crystal; space group; case; theory; remark; result
CHCHCHCHC(ads) → CHCHCHC(ads) + CH(ads) on Ru(0001); -; -; harmonic transition-state theory on rev-vdW-DF2; this method missed its lab check on barriers; "decadic logarithm of the forward rate coefficient in s⁻¹ at 200 °C 1.4; decadic logarithm of the forward rate coefficient in s⁻¹ at 300 °C 3.5; decadic logarithm of the forward rate coefficient in s⁻¹ at 400 °C 5.0; common logarithm of the rate constant of the back reaction in s⁻¹ per site, at 300 °C and unit coverages 1.2"
InGaZnO4; P2/m; vacancy of In, with its cations ordered, on the In site with 6 O neighbours at a mean 2.19 Å, net spin 1 μB at charge -2 and 0 μB at charge -3; r2SCAN; such values missed their lab check; "effective vibrational quantum ħΩ at charge -2 along the generalized coordinate Q between charge states -2 and -3 28 meV; structural relaxation energy of the q = -3 state from the atomic positions of the q = -2 state 0.39 eV; Huang-Rhys parameter for charge state -3, from the relaxed geometry of charge state -2 7.5; effective vibrational quantum ħΩ at charge -3 along the generalized coordinate Q between charge states -2 and -3 34 meV; free-to-bound emission linewidth at 0 K (electron capture in charge state -2) 0.36 eV"